DFT results

manganese cobalt indium antimonide Mn2Co4InSb in No. 123 / r²SCAN / energy of the lowest non-ferromagnetic order relative to the ferromagnetic state: 78 meV per magnetic atom
SiBPO6 in No. 19 / r²SCAN / crystallographic density Dx: 2.63 g/cm^3 / signed distance to the hull of all other phases (positive above): 31 meV per atom / atomisation energy per atom: 6.11 eV per atom
perovskite cesium cadmium fluoride / r²SCAN0 / theoretical minimum vertical gap between the valence and conduction bands: 8.10 eV / crystallographic density Dx: 5.68 g/cm^3 / signed distance to the hull of all other phases (positive above): -17 meV per atom; vs lab value: density = 5.639 g/cm³ (perovskite (cubic), 298 K, X-ray)
La2CoRhO6 in C2/m / r²SCAN+U / maximum magnetic moment on an individual atom: 2.62 μ_B / saturation magnetization: 0.38 T / Fermi-level spin polarization magnitude: 98 % / energy of the lowest non-ferromagnetic order relative to the ferromagnetic state: 6 meV per magnetic atom